Calculated properties

single gas-phase pair of neutral Se and Te atoms, lowest-lying electronic state obtained / scalar-relativistic r2SCAN / ε_HOMO(R = 0.3 Å) -3.60 eV / ε_HOMO(R = 0.35 Å) -1.70 eV / ε_HOMO(R = 0.4 Å) -1.06 eV / ε_HOMO(R = 0.45 Å) -3.65 eV / ε_HOMO(R = 0.5 Å) -3.35 eV / ε_HOMO(R = 0.6 Å) -3.34 eV
single gas-phase pair of neutral Si and Pd atoms, lowest-lying electronic state obtained / scalar-relativistic r2SCAN / ε_HOMO(R = 1.1 Å) -4.44 eV / ε_HOMO(R = 1.2 Å) -4.18 eV / ε_HOMO(R = 1.3 Å) -4.03 eV / ε_HOMO(R = 1.4 Å) -4.24 eV / ε_HOMO(R = 1.5 Å) -4.37 eV / ε_HOMO(R = 1.6 Å) -4.46 eV
single gas-phase pair of neutral B and Cl atoms, lowest-lying electronic state obtained / scalar-relativistic r2SCAN / ε_HOMO(R = 0.3 Å) -2.42 eV / ε_HOMO(R = 0.35 Å) -2.74 eV / ε_HOMO(R = 0.4 Å) -2.91 eV / ε_HOMO(R = 0.45 Å) -3.00 eV / ε_HOMO(R = 0.5 Å) -3.03 eV / ε_HOMO(R = 0.6 Å) -2.99 eV
single gas-phase pair of neutral La and Bi atoms, lowest-lying electronic state obtained / scalar-relativistic r2SCAN / ε_HOMO(R = 0.4 Å) -2.87 eV / ε_HOMO(R = 0.45 Å) -2.78 eV / ε_HOMO(R = 0.5 Å) -2.81 eV / ε_HOMO(R = 0.6 Å) -3.82 eV / ε_HOMO(R = 0.7 Å) -4.00 eV / ε_HOMO(R = 0.8 Å) -3.94 eV